m-HfO2, substitutional Bi on the Hf site, charge 0, spin 1/2, about C1 symmetry, nucleus: O with 3 Hf at 2.15 to 2.23 Å and 1 Bi at 2.29 Å, 2.29 Å from the atom with the most spin by HSE06 (remark: this charge is never the stable one) → ¹⁷O Fermi contact term -26.0 MHz, ¹⁷O anisotropic hfi parameter (A∥ − a)/2 -15.0 MHz, CQ(¹⁷O) -1.76 MHz, electric field gradient asymmetry parameter 0.37, site spin magnetisation (Voronoi-cell integration) 0.091 electrons, atomic s spin population ρs (PAW sphere) 0.004 electrons
Ir(hfac)(CO)2(ads) → Ir(CF3C(O)CC(CF3)O)(CO)2(ads) + H(ads) on Ir(211) bearing 4.4 Al atoms per square nanometre, 1.82 nm² cell, hfac: hexafluoroacetylacetonate by optB88-vdW//rev-vdW-DF2 (remark: the same calculation in rev-vdW-DF2 missed its lab check on clean surfaces' barriers; the barrier may be too high, as the path starts above the reactants' lowest state; the clean surface's value is doubtful) → coverage-induced shift of the transition-state energy from its clean-surface value, both relative to the gas phase -1.57 eV
a-InGaZnO (In:Ga:Zn = 3:1:1), O atom (neighbours Ga at 1.88 Å (which has 3 O), In at 2.07 Å (5 O), In at 2.10 Å (6 O); 2.94 Å from the defect) at an O vacancy (charge 0; the missing O was bonded to 2 In, 1 Ga and 1 Zn; nearest metals Ga at 1.4 Å, In at 2.0 Å, In at 2.2 Å, Zn at 2.6 Å and Ga at 3.2 Å) by r2SCAN (remark: not checked against measurements; a learned potential made the glass; it may ionize in a larger cell; with the core hole its sign may differ) → initial-state O 1s core-level binding energy shift relative to the O average in the defect-free film -0.28 eV, initial-state contribution to the O 1s binding energy shift, referenced to the same atom with no defect present -0.36 eV
stibnite S3Sb2 (Pnma), substitutional Cd on the Sb site, Wyckoff position 4c, coordinated by 6 S at an average distance of 2.84 Å by r2SCAN+rVV10 → QTAIM charge of the Cd atom with the defect in the +1 charge state 0.98 e, QTAIM charge of the Cd atom with the defect in the -1 charge state 0.96 e
V on Si's site with added H near the interface of nitrided SiO2 on the polar faces of 4H-SiC, 3.1 Å into the 4H-SiC from interface 1, the Si face, (0001), of 4H-SiC against nitrided SiO2 by r2SCAN (remark: one site in one model; not checked against measurements) → energy change on passivation with the atomic chemical potential set by H2 molecules and the Fermi level at the center of the 4H-SiC bandgap (negative if energy is released) 0.93 eV
the third transition state in the aqueous cleavage of the Si-N bond of Si(NHSiH3)2F-NHSiH3 (a cluster model of silicon nitride) by water (helped by H3PO4), 3 further explicit waters, etchant at 1 mol/L, associative path; at this point: H transfer by ωB97M-V/SMD//B3LYP-D4 → Wiberg bond index of the Si–N bond to the leaving group 0.44, q_IAO(leaving N) -0.94 e
intact Al-O bond near the interface of a-Al2O3 on SnO(001), 1.5 Å into the amorphous Al2O3 from interface 1, total charge 0, reaction: Al-O + H2 → Al-H + H-O by RPBE (remark: one path at one site in one model; not checked against measurements) → initial-state energy, EIS, with the lone neutral site and H2 in the gas phase as the energy zero 0.72 eV, transition-state energy relative to the isolated neutral site and gas-phase H2 1.13 eV, final-state energy relative to the isolated neutral site and gas-phase H2 0.61 eV
amorphous SiO2 with Si-CH3 at a density of 4.1 nm⁻², one impact of a neutral 25 eV Ar atom, along the surface normal, aimed 0.1 Å off the midpoint of the widest opening between the top atoms, line of flight 1.83 Å from O 1.7 Å down and 1.53 Å from O 2.5 Å down from the top, substrate at 0 K by r2SCAN molecular dynamics (remark: not checked against measurements; a longer run might end differently; one trajectory, not a mean; a learned potential made the glass) → number of ruptured substrate bonds in the final configuration 0.00
anti-aligned MgCl2-on-HfS2 bilayer in the AbC AcB registry, registry given bottom first, anions in caps, strained to a shared lattice constant a by optB86b-vdW (remark: not checked against measurements) → valence band maximum with respect to the top-surface vacuum level -6.402 eV, conduction band edge with respect to the vacuum level above the slab -5.207 eV
rhombohedral LiNbO3 (10-11) surface (R3c), LiNbO3 structure type, stepped 16.9 Å slab, surface cell 5.50 Å × 9.11 Å, γ = 94° by r2SCAN (remark: may depend on the slab's thickness; the slab may have begun to change phase, so it may depend on the thickness; may be a surface state) → smaller of the 2 distinct ionization energies 6.74 eV, IP (maximum of 2 distinct values) 7.72 eV
aqueous [Mo(H3SiO4)(OH)3(H2O)], trigonal bipyramidal, triplet, ligand bound by 1 O, protonated at O ×3; ligand, in any protonation state: silicate by B3LYP-D4/C-PCM with no outer waters → max. harmonic vib. freq. 3814 1/cm
bare Ru(0001), band of the C-H stretch of CH bonded to two C and Ru (4 modes per cell) at the reacting site after the step C5H5* → C5H4* + H* (earlier: Cp is adsorbed alone), 1.0 nm² cell by r2SCAN+rVV10 (remark: such values missed their lab check in r2SCAN+rVV10; the product may have lower forms) → intensity-weighted centroid of the harmonic frequencies 3154 1/cm, ν_anh (Morse estimate) 3023 1/cm, harmonic frequency with H replaced by D 2330 1/cm